{"formula": "amorphous SiOₓ with x = 1.75 (modelled as Si40O70)", "case": "one N2 molecule", "xc": "transition-state theory on r2SCAN+rVV10", "remark": "not checked against measurements; the glass is a bond-switching model; uncertain by an order of magnitude or more; a real film may be far more permeable", "log10 P (P in mol m⁻¹ s⁻¹ Pa⁻¹, dilute gas, 25 °C, median of 5 cells)": -32.7, "log10 P (P in mol m⁻¹ s⁻¹ Pa⁻¹, dilute gas, 200 °C, median of 5 cells)": -26.2, "log10 P (P in mol m⁻¹ s⁻¹ Pa⁻¹, dilute gas, 400 °C, median of 5 cells)": -22.9, "log10 P (P in mol m⁻¹ s⁻¹ Pa⁻¹, dilute gas, 900 °C, median of 5 cells)": -19.4}
{"formula": "the reaction HI* → H* + I* on Ru/Si-terminated CsCl-type RuSi(110) precovered with 5.1 I per nm²", "case": "0.97 nm² cell", "xc": "harmonic transition-state theory on r2SCAN+rVV10//rev-vdW-DF2", "remark": "the same calculation in rev-vdW-DF2 missed its lab check on clean surfaces' barriers; the layer rearranges into a higher form than its reference, and a lower one may exist", "log10 of the reverse rate constant in s⁻¹ at 300 °C, per site at unit coverages": 9.5}
{"formula": "t-HfO2 (112) slab in vacuum (P42/nmc, 7 cation layers)", "case": "clean slab, indexed to a 3.6 × 3.6 × 5.2 Å bulk cell", "xc": "PBEsol on r2SCAN+rVV10 geometries", "remark": "not checked against measurements", "specific surface energy (mean of both faces) [J/m2]": 1.6, "size of the vacuum-level shift from one face to the other [eV]": 0.00}
{"formula": "amorphous Ga-Zn oxide (Ga:Zn = 1:2)", "case": "O atom (of a hydroxyl; neighbours Zn at 1.92 Å (which has 4 O), Zn at 2.01 Å (4 O), Zn at 2.09 Å (5 O); H at 1.038 Å; 1.04 Å from the defect) at interstitial H (charge -1; as a hydroxyl; nearest metals Zn at 2.2 Å, Zn at 2.4 Å, Zn at 2.4 Å, Zn at 2.5 Å and Zn at 2.6 Å)", "xc": "HSE06 on r2SCAN geometries", "remark": "such values missed their lab check; a learned potential made the glass; metals trap two of the electrons, and in HSE06 such forms are almost never as stable as charge +1; includes a lasting rearrangement of the glass", "nuclear quadrupole coupling constant C_Q of ¹⁷O [MHz]": 3.49, "EFG asymmetry parameter η": 0.15}
{"formula": "a-InZnO (In:Zn = 1:2)", "case": "Zn atom (bonded to 4 O at 1.96 to 2.04 Å) (the higher in coupling of 2 such), defect-free, melt-quenched sample 4", "xc": "r2SCAN meta-GGA", "remark": "such values missed their lab check; a learned potential made the glass", "⁶⁷Zn quadrupolar coupling constant C_Q [MHz]": 17.9, "EFG asymmetry parameter η": 0.46}
{"formula": "a single Pd adatom on Rh(111)", "xc": "transition-state theory on r2SCAN+rVV10 with PBEsol's prefactor", "remark": "this method missed its lab check on barriers; the slab's magnetism may be an artefact; only a scale, as the barrier is under 3 kT", "jump rate per path along the easiest diffusion direction at 250 °C [s⁻¹]": 8.8e+10, "jump rate per path along the easiest diffusion direction at 400 °C [s⁻¹]": 1.7e+11}
{"formula": "Pca2₁ ZrO2 with 6.25% Nd on cation sites, compensated by vacancies on 1.56% of O sites", "case": "uniform switching with polar-spacer interchange, (001) film, ε_biax = -2%, one quasirandom Zr30Nd2O63 cell", "xc": "r2SCAN+rVV10", "anion switching displacement relative to the cations (mean) [angstrom]": 0.545, "Z* of an anion averaged over its travel [e]": -2.05}
{"formula": "rutile SnO2", "sg": "P42/mnm, tetragonal", "case": "Pt at the Sn position (PtSn), charge +1, spin 1/2, about D2h symmetry, nucleus: Sn with 6 O at 2.06 to 2.07 Å, 4.77 Å from the atom with the most spin, mean of 4 alike", "xc": "DD-PBE0 on HSE06 geometries", "net unpaired spin inside the atomic Voronoi polyhedron [electrons]": 0.000}
{"formula": "monoclinic ZrO2", "case": "N–N defect pair (NO–NO), charge +3, spin 1/2, on the O site with 3 Zr at a mean 2.09 Å and the O site with 3 Zr at a mean 2.09 Å, about C1 symmetry, nucleus: Zr with 5 O at 2.01 to 2.13 Å and 2 N at 2.30 to 2.36 Å, 2.3 Å from the atom with the most spin", "xc": "DD-PBE0 on HSE06 geometries", "⁹¹Zr quadrupole coupling constant C_Q [MHz]": 54.8, "net unpaired spin inside the atomic Voronoi polyhedron [electrons]": 0.079}
{"formula": "a-InZnO (In:Zn = 1:5)", "case": "Zn atom (bonded to 4 O; 3.67 Å from the defect) at an O vacancy holding one H (charge -1; as H on metal; the missing O was bonded to 2 In and 2 Zn; nearest metals Zn at 1.8 Å, Zn at 2.0 Å, In at 2.3 Å, In at 2.7 Å and Zn at 3.4 Å)", "xc": "r2SCAN meta-GGA", "remark": "not checked against measurements; a learned potential made the glass; it may ionize in a larger cell; metals trap two of the electrons, and in HSE06 such forms are almost never as stable as charge +1; without the cell's charged background, about 0.2 eV higher per unit of positive charge; with the core hole its sign may differ", "initial-state chemical shift of the Zn 1s binding energy from its mean in the defect-free film [eV]": 0.07, "initial-state ΔBE(Zn 1s) vs. the same atom without the defect [eV]": -0.11}
{"formula": "bare Pt(111)", "case": "C atom (in C5O5W; bonded to O and W; C-O 1.14 Å, C-W 2.05 Å) of the adsorbed product of the step W(CO)6 → W(CO)5* + CO*, coverage 0.94 per nm²", "xc": "r2SCAN on r2SCAN+rVV10 geometries", "remark": "the program warned about the relaxation's electronic state; the product may have lower forms", "ground-state QTAIM charge of C [e]": 0.88, "net Bader charge of the core-ionized carbon atom, core-hole charge included [e]": 0.23, "Bader electrons gained by the adsorbate upon core-hole creation (overestimates the charge transfer)": 0.93}
{"formula": "wurtzite GaN", "sg": "P63mc", "case": "Mn on Ga's site next to a vacancy of N, net spin 3 μB at charge +2 and 4 μB at charge +1", "xc": "DD-r2SCAN", "mass-weighted structural difference ΔQ = (Σ m_i ΔR_i²)^½ between charge states +2 and +1 [amu^½ Å]": 1.94, "largest atomic displacement between the +2 and +1 charge states [angstrom]": 0.17}
{"formula": "amorphous In-Ga-Zn oxide (In:Ga:Zn = 2:3:1)", "case": "O atom (of those within 4 Å) whose 1s level changes most at an O vacancy (charge +2)", "xc": "LAK with a full core hole on r2SCAN geometries", "remark": "such values missed their lab check; a learned potential made the glass; some sites include a lasting rearrangement of the glass", "mean O K-edge XAS centroid shift over 36 sites, relative to the same atom in the defect-free structure [eV]": -0.17, "lowest value over 36 sites of the oxygen K-edge X-ray absorption centroid shift, referenced to the same atom without the defect [eV]": -1.11, "shift in the center of gravity of the O K-edge absorption spectrum relative to the same atom in the defect-free structure, highest value among 36 sites [eV]": 0.27, "1σ spread in the O K-edge centroid shift across 36 sites [eV]": 0.29, "average shift in the center of gravity of the O K-edge absorption relative to the same atom without the defect (8 sites with 2 In and 1 Ga nearest neighbors) [eV]": -0.06, "centroid shift of the O K-edge X-ray absorption, same atom with versus without the defect, mean over 5 sites bonded to 2 In, 1 Ga and 1 Zn [eV]": -0.43}
{"formula": "the reaction SiCl4* → SiCl3* + Cl* on Si-terminated tetragonal WSi2(112) precovered with 8.0 Cl per nm²", "case": "1.24 nm² cell", "xc": "rev-vdW-DF2", "remark": "this method missed its lab check on clean surfaces' barriers; the layer has a lower arrangement that the search missed; the barrier may be too high, as the path starts above the reactants' lowest state; the surface itself rearranges; the layer rearranges into a higher form than its reference, and a lower one may exist; may include a further rebuilding of the surface; the clean surface's value is doubtful; it binds differently on the clean surface", "difference in gas-referenced transition-state energy between the covered and clean surfaces (covered − clean) [eV]": 2.55}
{"formula": "surface-bound cyclo-CH(SiI)CHCHCHCH on Si-terminated, (210)-oriented HfSi (unit cell with b < c < a)", "xc": "rev-vdW-DF2", "remark": "some starts fell apart, so it may be short-lived", "maximum C-C bond length within the adsorbate [angstrom]": 1.49}
{"formula": "Al2MgO4 spinel", "sg": "Fd-3m, cubic", "case": "Cd at the Al position (CdAl)", "xc": "HSE06 hybrid DFT", "remark": "a lower state may be missing; not checked against measurements", "FWHM at 300 K of the luminescence from electron capture by a centre of charge 0 [eV]": 0.67}
{"formula": "amorphous In-Zn oxide (In:Zn = 5:1)", "case": "O atom (bonded to 4 In; 3.05 Å from the defect) at an O vacancy (charge 0; the missing O was bonded to 3 In; nearest metals In at 1.6 Å, In at 1.7 Å, In at 2.0 Å and In at 3.8 Å)", "xc": "HSE06 on r2SCAN geometries", "remark": "such values missed their lab check; a learned potential made the glass", "nuclear quadrupole coupling constant C_Q of ¹⁷O [MHz]": -1.79}
{"formula": "(Be, Ge)-codoped AlN in the rocksalt structure (25% and 25% of cation sites, respectively)", "case": "fully relaxed, single Al24Be12Ge12N48 SQS", "xc": "DFT-LDA", "remark": "the same calculation in r2SCAN+rVV10 missed its lab check", "energy relative to the wurtzite phase [meV per formula unit]": 501.2}
{"formula": "α-cristobalite SiO2(101) with 4.9 OCH3 per nm²", "case": "Si atom (in C3H9Si; bonded to 3 C, and to O of the surface) of reacted SiMe3(NMe2) (split into C3H9Si (on O) and C3H9N (with CH3 from the slab, with no bond to the surface)), coverage 0.61 per nm²", "xc": "r2SCAN on r2SCAN+rVV10 geometries", "remark": "other products may be lower", "ground-state QTAIM charge of Si [e]": 2.91, "net Bader charge of the core-ionized silicon atom, core-hole charge included [e]": 2.22, "Bader electrons gained by the adsorbate upon core-hole creation (overestimates the charge transfer)": 0.21}
{"formula": "pristine Al(111)", "case": "ordered monolayer of the phosphonic acid C11H25O4P (R-PO(OH)2 → RPO3H* + ½ H2, R = 11-hydroxyundecyl), 4.84 molecules per square nanometre, with 1 in the computational cell", "xc": "r2SCAN+rVV10 on rev-vdW-DF2 geometries", "remark": "not checked against measurements", "bare-surface work function Φ_0 [eV]": 4.21}
{"formula": "wurtzite ZnO (10-10) slab, initially bare and then modified by exchanging O for 2 F (0.7 per nm²)", "case": "recoil ejection of ZnF from the surface, ZnF (bridging ligands included) kicked normal to and out of the surface, 2 Zn-O, 1 Zn-F and 1 F-Zn bonds to the surface, Zn lying 1.36 Å below the top atom, 1.34 nm² lateral cell, 0 K", "xc": "RPBE on r2SCAN geometries", "remark": "not checked against measurements", "single-point removal energy of neutral ZnF with no geometry optimization [eV]": 4.49}
{"formula": "Ru(0001), with a full layer of H in fcc hollows", "case": "Si atom (in a molecule with no bond to the surface; bonded to N and 3 C) of intact adsorbed SiMe3(NMe2), coverage 0.99 per nm²", "xc": "r2SCAN on r2SCAN+rVV10 geometries", "remark": "the hole is probably overscreened in this small cell", "net Bader charge of the core-ionized silicon atom, core-hole charge included [e]": 2.15, "Bader electrons gained by the adsorbate upon core-hole creation (overestimates the charge transfer)": 0.21}
{"formula": "aq. Br2 oxidation of GaCl2(H2O)-AsH2 (Ga-As bond, GaAs cluster model)", "case": "microsolvated by 3 additional H2O, c(etchant) = 1 mol/L, oxidation in multiple steps", "xc": "ωB97M-V/SMD//B3LYP-D4", "remark": "this method missed its lab check; the change with temperature is unreliable; the metal has fewer neighbors than in many solids, so may react far more easily than its film; the metal may hold too few waters; ωB97M-V's barriers on metals are below measured ones", "Gibbs energy of activation at 80 °C taken as the largest increase from the reactants or any preceding minimum [kJ/mol]": 20.2, "log10 of the Eyring rate constant per bond (s⁻¹) at 80 °C and 1 M etchant": 9.9}
{"formula": "OH- and NH-covered beta-phase Si3N4(0001) (6.0 and 6.0 per nm², respectively)", "case": "Al atom (bonded to 3 C, and to O of the surface) of intact adsorbed AlEt3, adsorbed at a surface density of 0.67 × 10¹⁴ per cm²", "xc": "r2SCAN ΔSCF on r2SCAN+rVV10 geometries", "remark": "not checked against measurements; the surface is metastable, as it has a lower form", "ΔE_B(Al 2p3/2) vs. gas-phase Al(C2H5)3 (Al bonded to 3 C) [eV]": -1.40, "initial-state part of the Al 2p3/2 shift (relative to Al bonded to 3 C in gaseous AlEt3) [eV]": -0.37, "final-state (screening) part of the Al 2p3/2 shift (relative to Al bonded to 3 C in gaseous AlEt3) [eV]": -1.03}